Simulation summary

compound  symmetry  system  method  result
aluminium nitride  P63mc  ordered alloy with tellurium at a site fraction x = 1/8 on the nitrogen sublattice, wurtzite, charge-neutral Al8N7Te supercell, space group P3m1, uniaxial tension along [0001], other stress components relaxed  r2SCAN meta-GGA  net magnetic moment M per 16-atom cell at tensile strain ε = 8.8% 1 μ_B
cobalt metal  P63/mmc  pure shear stress on the (11-20) plane in the [0001] direction  GGA-PBEsol  total magnetic moment per 2-atom cell at 0% shear strain 3.14 μ_B; total magnetic moment per 2-atom cell at 1.4% shear strain 3.14 μ_B; total magnetic moment per 2-atom cell at 3.5% shear strain 3.14 μ_B; total magnetic moment per 2-atom cell at 7% shear strain 3.15 μ_B; total magnetic moment per 2-atom cell at 10.5% shear strain 3.16 μ_B